Computed values

Crystal & Space group & Functional & Remark & Excess enthalpy over a mechanical mixture of R$\bar{3}$m Ba$_{3}$W$_{2}$O$_{9}$ and R$\bar{3}$m Sr$_{3}$W$_{2}$O$_{9}$ [meV atom⁻¹] \\
\hline
W$_{2}$SrBa$_{2}$O$_{9}$ & R$\bar{3}$m, #166 & HSE06 & doubtful: it includes the strain energy of another functional's geometry & -8.704 \\